Calculations on conduction electrons in ZnGa2Te3S [P1] with HSE06+SOC yield a maximum power factor per unit relaxation time (PF/τ) at 300 K of 6.6 ×10¹⁰ W/(m K² s), a maximum power factor per unit relaxation time (PF/τ) at 600 K of 24 ×10¹⁰ W/(m K² s) and a maximum power factor per unit relaxation time (PF/τ) at 900 K of 44 ×10¹⁰ W/(m K² s).
Calculations on hole transport in 2H-copper aluminum dioxide with PBEsol on HSE06 bands yield a total DOS mass m_d* at T = 300 K of 22 m_e, an effective density of states N_eff at 300 K of 260 ×10¹⁹ per cm³, a modeled Seebeck coefficient at a carrier concentration of 1 × 10¹⁸ cm⁻³ and 300 K of 820 uV/K, a modelled peak thermoelectric power factor at 300 K of 70 μW/(cm K²), a high-frequency dielectric constant of 4.70 and a low-frequency dielectric constant ε(0) of 8.5.
With r2SCAN, we obtain for La3V2N6 [I4/mmm] an average linear thermal expansion coefficient at 300 K of 8.8 10⁻⁶/K, an average linear thermal expansion coefficient between 300 and 1000 K of 9.8 10⁻⁶/K, a fully quasi-harmonic thermal expansion coefficient at 300 K of 9.3 10⁻⁶/K, an average Gruneisen parameter at 300 K of 1.76, an isochoric temperature derivative of pressure at 300 K of 4.2 MPa/K and a ZPE-induced relative change in equilibrium volume of 0.59 % of volume.
Calculations on conduction electrons in Rb2ZnH4 [Pnma] with r²SCAN+SOC yield a maximum power factor per unit relaxation time (PF/τ) at 300 K of 16 ×10¹⁰ W/(m K² s), a maximum power factor per unit relaxation time (PF/τ) at 600 K of 36 ×10¹⁰ W/(m K² s) and a maximum power factor per unit relaxation time (PF/τ) at 900 K of 53 ×10¹⁰ W/(m K² s).
Calculations on Sr2InF7 [P21/c] (temperature: 300 K) with r2SCAN yield a phononic part of the thermal conductivity of 1.7 W/m-K, an isotopically pure lattice thermal conductivity of 1.7 W/m-K, a lattice thermal conductivity at a crystallite size of 100 nm of 1.5 W/m-K, a lattice thermal diffusivity of 0.64 mm²/s, an isochoric heat capacity Cv of 2.62 MJ/(m³ K) and a heat-capacity-weighted anharmonic phonon linewidth as a percentage of frequency of 4.8.
Calculations on hole transport in Ba4CaF10 [I4/m] with HSE06+SOC (remark: The holes are so heavy that they may hop rather than move in bands, which the calculation assumes) yield a maximum power factor per unit relaxation time (PF/τ) at 300 K of 7.6 ×10¹⁰ W/(m K² s), a maximum power factor per unit relaxation time (PF/τ) at 600 K of 6.6 ×10¹⁰ W/(m K² s) and a maximum power factor per unit relaxation time (PF/τ) at 900 K of 6.0 ×10¹⁰ W/(m K² s).
Calculations on KCd(CO3)F [P-6c2] with r2SCAN (remark: signs depend on the cell's orientation) yield a d22 coefficient of -3.9 pC/N.
Calculations on Sb8Te9 [R-3m] with r²SCAN+rVV10 (remark: without LO-TO splitting) yield an ω_max(Γ) of 179 1/cm.
With r2SCAN, we obtain for SmCuIn [P-62m] an electron-phonon coupling parameter λ_ep of 0.32, a Σλ_ν/λ for the three lowest phonon branches (ν = 1–3) of 30 %, a superconducting critical temperature T_c in the absence of 4f moments of 0.00 K, an anisotropic superconducting T_c neglecting 4f magnetic moments of 0.00 K, a Sommerfeld constant γ including the electron-phonon factor (1 + λ) of 4.3 mJ/(K² mol of formula units) and a total DOS at the Fermi level (both spins) of 0.46 per eV per atom.
With HSE06+SOC, we obtain for conduction electrons in ruarsite (RuAsS) [P21/c] a S (900 K, doping 1e+18 cm⁻³) of -758 uV/K, a S (900 K, doping 1e+19 cm⁻³) of -564 uV/K, a S (900 K, doping 1e+20 cm⁻³) of -369 uV/K and a S (900 K, doping 1e+21 cm⁻³) of -195 uV/K.
Calculations on DyWB4 [Pbam] (temperature: 600 K) with r2SCAN yield a median phonon mean free path for heat conduction of 87 nm, a median group velocity of heat-carrying phonons of 3.9 km/s and a τ_median of heat-conducting phonons of 22 ps.
Calculations on YBi2O4Cl [P4/mmm] with r2SCAN yield an average on-site harmonic force constant for yttrium of 192 N/m, an average on-site harmonic force constant for bismuth of 222 N/m, an average on-site harmonic force constant for oxygen of 159 N/m and an average on-site harmonic force constant for chlorine of 31 N/m.
With r²SCAN+SOC, we obtain for holes in Ca2Ta2O7 [Fd-3m] a S (600 K, doping 1e+18 cm⁻³) of 783 uV/K, a S (600 K, doping 1e+19 cm⁻³) of 585 uV/K, a S (600 K, doping 1e+20 cm⁻³) of 387 uV/K and a S (600 K, doping 1e+21 cm⁻³) of 195 uV/K.
Calculations on NiMnTeO6 [P42nm] with r²SCAN+U yield an E_above_hull of 0.0 meV atom⁻¹, a D_calc of 6.05 g/cc and a formation energy per atom including spin-orbit coupling of -1.433 eV per atom.
Calculations on Li4RhSbO6 [C2] with r2SCAN yield a phonon contribution to the Helmholtz free energy (T = 50 K) of 69 meV atom⁻¹, a phonon contribution to the Helmholtz free energy (T = 100 K) of 68 meV atom⁻¹, a phonon contribution to the Helmholtz free energy (T = 200 K) of 62 meV atom⁻¹, a phonon contribution to the Helmholtz free energy (T = 298 K) of 48 meV atom⁻¹, a phonon contribution to the Helmholtz free energy (T = 600 K) of -29 meV atom⁻¹ and a phonon contribution to the Helmholtz free energy (T = 1000 K) of -186 meV atom⁻¹.
Calculations on electrons in BaGa(BO3)F2 [P63/m] with r²SCAN+SOC yield a S (300 K, doping 1e+18 cm⁻³) of -403 uV/K, a S (300 K, doping 1e+19 cm⁻³) of -212 uV/K and a S (300 K, doping 1e+20 cm⁻³) of -66 uV/K.
Calculations on SrRhF6 [P-1] with r2SCAN yield an axial strain ε_a (%) at a volume strain of 1% of 0.29, an axial strain ε_b (%) at a volume strain of 1% of 0.40 and a per cent change in c-axis length for a unit-cell volume change of 1 per cent of 0.35.
Calculations on ZrCuSiAs [P4/nmm] with r2SCAN yield an ω_p of 3.3 eV, a root-mean-square Fermi velocity of 0.68 ×10⁶ m/s, a total DOS at the Fermi level (both spins) of 0.15 per eV per atom, an electron-phonon coupling parameter λ_ep of 0.18, an electron-phonon coupling parameter for transport of 0.18 and a λ_tr-weighted median phonon energy of 29 meV.
With r²SCAN+SOC, we obtain for hole transport in orthorhombic magnesium germanium nitride [Pna21] a S (900 K, doping 1e+18 cm⁻³) of 781 uV/K, a S (900 K, doping 1e+19 cm⁻³) of 582 uV/K, a S (900 K, doping 1e+20 cm⁻³) of 387 uV/K and a S (900 K, doping 1e+21 cm⁻³) of 208 uV/K.
Calculations on CaCu2Sn2 [C2/m] with r2SCAN yield a phonon cutoff frequency of 228 1/cm, a phonon band centre of 131 1/cm, a Debye temperature Θ_D based on the mean phonon frequency ⟨ω⟩ of 252 K, a largest gap in the phonon spectrum of 0 1/cm, a ZPVE of 24.4 meV atom⁻¹ and a gravimetric heat capacity at constant volume (298 K) of 0.297 J g⁻¹ K⁻¹.
Calculations on Ca2MgSe3 [Immm] with r2SCAN yield a high-frequency dielectric constant of 5.35, an ionic contribution to the dielectric constant of 18.8, a n of 2.31, a linear birefringence of 0.006, a normal-incidence reflectance below the band gap of 0.157 and an electronic polarisability of 20.6 Å³ per formula unit.
With r²SCAN+U, we obtain for WMo2O6 [P42/mnm] a per-axis rms displacement of W atoms from equilibrium at 0 K of 0.026 Å, a per-axis rms displacement of Mo atoms from equilibrium at 0 K of 0.031 Å and a per-axis rms displacement of O atoms from equilibrium at 0 K of 0.054 Å.
Calculations on tungsten(VI) oxytetrafluoride [I4] with r²SCAN and r²SCAN+rVV10 yield a highest infrared-active longitudinal optical mode frequency of 1032 1/cm.
Calculations on Cu2Ga2Te3Se [C2] with r²SCAN+rVV10 and r²SCAN yield an elastic tensor component C46 of -0.3 GPa.